Simulation summary

- As dangling bond backed by one each of As, Ga and In, with an Cl atom added, near the interface of Al$_2$O$_3$ on As-terminated In$_{0.5}$Ga$_{0.5}$As(001), interface 2: In$_{0.5}$Ga$_{0.5}$As(001)/Al$_2$O$_3$, lower In$_{0.5}$Ga$_{0.5}$As face, As termination, 1.3 Å into In$_{0.5}$Ga$_{0.5}$As: r2SCAN (remark: one site in one model; one charge is only metastable; a lower structure may be missing; the passivant doesn't stay bonded at the defect; the defect moves or rebonds away from this site; the same calculation in HSE06 missed its lab check) (-1/-2) charge transition level above the VBM of In$_{0.5}$Ga$_{0.5}$As 0.28 eV